Simulation summary

According to LDA, NbCu (space group P2/m, no. 10) has an electronic density of states near the Fermi level (within about 0.2 eV) of 0.813 states/eV per atom.
According to HSE06, CdAlGaSe₃Te (space group P1, no. 1) (+3% isotropic strain within the (100) plane) has a calculated band gap of 2.39 eV.
At the HSE06 level, NaLi₂F₃ (space group Immm, no. 71) shows an atomic volume of 10.0 Å³ per atom.
At the PBEsol level, CaSnO3 (space group Cmcm) (remark: without LO-TO splitting) shows a top zone-centre optical mode of 667 cm-1.